Simulation summary

Task: estimate the HSE06 on r2SCAN+rVV10 geometries result for a freestanding (101)-oriented ZrO2 thin film 8 cation layers thick, cut from the ferroelectric orthorhombic Pca2_1 phase (bulk P along [001], NH-substituted surfaces (1 O replaced per 37 Å² on each)) (remark: not checked against measurements; includes the effect of the field from its faces' net charge; the bare film is only metastable; it may have no barrier to the lower form; only metastable).
Answer: reaction energy relative to the bare film per O replaced by NH, with NH3 consumed and H2O released (negative if favorable) 0.858 eV

Task: estimate the r2SCAN+rVV10 result for the reaction N-H* + BEt3 → N-BEt2* + C2H6 (first ligand exchange) on (0001) face of β-Si3N4 bearing 6.0 NH2 and 6.0 NH per 100 Å² (lateral cell size 1.50 nm²).
Answer: d(B–N) of the new bond in the product 1.41 angstrom

Q: What does r2SCAN+rVV10 give for AlMe2(OiPr) adsorbed on aminated monoclinic HfO2(001), with 3.8 bridging NH2 and 3.8 bridging OH per nm² (non-dissociative adsorption, θ = 0.95 nm⁻²) (remark: the surface is metastable, as it has a lower form)?
A: The Bader net charge on the adsorbed molecule or its fragments is 0.07 e and the change in vacuum level on adsorption is 0.30 eV.

Q: What does dielectric-dependent range-separated hybrid r2SCAN give for a vacancy of Mo beside O on Se's site in free-standing monolayer 2H-MoSe2?
A: The most positive stable charge state is 1 e and the lowest accessible stable charge state q is -2 e.

Task: estimate the rev-vdW-DF2 result for an ordered monolayer of the sulfonic acid C18H38O3S (R-SO3H → RSO3* + ½ H2, R = octadecyl) on bare W(110) (4.72 molecules per nm², 1 per cell) (remark: not checked against measurements).
Answer: ΔE_rxn per molecule (vs uncoated surface + gas, negative if favourable) -3.98 eV, reaction energy per unit area relative to the uncoated surface and gas-phase molecules (negative = favorable) -18.8 eV/nm² and work function Φ of the uncoated substrate 5.07 eV

Task: estimate the optB88-vdW//rev-vdW-DF2 result for NHN* dissociation to N2* + H* at the (100) surface of rhodium (remark: not checked against measurements).
Answer: energy change of the surface reaction, each species adsorbed on its own -0.32 eV

Q: What does rev-vdW-DF2 give for the transfer of one hydrogen atom from AlH(CH3)2* to the surface, leaving Al(CH3)2*, on NiAl(110) (Al/Ni-terminated, 7.5 preadsorbed CH3/nm²) (lateral cell area: 0.94 nm²) (remark: this method missed its lab check on clean surfaces' barriers; the layer rearranges into a higher form than its reference, and a lower one may exist; an adsorbed state may be short-lived; the layer rearranges into a lower form than its reference; the layer has a lower arrangement that the search missed; counts from the reactant's rearranged layer; the top may be too high, as its layer is in a higher form than the reactant's)?
A: The transition-state energy relative to the separately adsorbed products is 0.29 eV.

Task: estimate the DD-PBE0 on HSE06 geometries result for the F-Ta pair (F_O–Ta_Hf) in ZrHfO4 (Pc, monoclinic) (polar orthorhombic phase, Hf and Zr in alternate (001) planes, charge -1, spin 1/2, on the O site with 2 Hf and 2 Zr at a mean 2.19 Å, about C1 symmetry, nucleus: Zr with 6 O at 1.99 to 2.29 Å and 1 F at 2.33 Å, 3.88 Å from the atom with the most spin) (remark: hardly checked against measurements for such a metal; this charge is never the stable one; the isotropic part lacks core polarization).
Answer: anisotropic component (A∥ − A_iso)/2 of the ⁹¹Zr hyperfine tensor -0.85 MHz

Task: estimate the rev-vdW-DF2 result for the reaction WO2Cl2* → WO2Cl* + Cl* on Si-terminated tetragonal WSi2(112) precovered with 7.2 H per nm² (1.24 nm² cell) (remark: the saddle has no imaginary mode on a rigid slab; the layer rearranges into a higher form than its reference, and a lower one may exist).
Answer: length of the breaking W-Cl bond in the transition state 3.46 angstrom, net charge on the adsorbate at the saddle point (Bader partitioning) -1.50 e and ΔZPE‡ (forward) -0.01 eV

Q: What does r2SCAN give for an O vacancy holding one H (charge +1) in amorphous oxide of In and Zn in the atomic ratio 2:1 (remark: not checked against measurements; a learned potential made the glass; with the core hole its sign may differ; some sites aren't minima in HSE06; some sites include a lasting rearrangement of the glass)?
A: The spread (1σ) of the initial-state O 1s BE shift among 24 sites, each the average over O atoms within 4 Å of the defect, relative to the same atoms in the defect-free structure is 0.10 eV.

Q: What does ωB97M-V//r2SCAN+rVV10 give for ClF3 on fluorinated bixbyite In2O3(111) (3.4 bridging F/nm²) (coverage 0.56 per nm², reacted: split into FCl (on O) and 2 × F (on In), 2 Cl-F bonds opened) (remark: not checked against measurements; other products may be lower)?
A: The reactive adsorption energy E_ads vs. gas-phase adsorbate (more negative = stronger binding) is -2.92 eV.

Task: estimate the ωB97M-V//ωB97X-D3(BJ) result for the protonolysis reaction MoI4(g) + N2H4(g) → Mo(NH2NH)I3(g) + HI(g) (remark: this method missed its lab check on transition metals' reaction enthalpies).
Answer: ΔH_rxn at 298 K -12.4 kJ/mol, ΔG of reaction at 100 °C and 1 bar -14.1 kJ/mol, ΔG of reaction at 200 °C and 1 bar -15.3 kJ/mol, ΔG of reaction at 300 °C and 1 bar -16.8 kJ/mol and ΔG of reaction at 400 °C and 1 bar -18.6 kJ/mol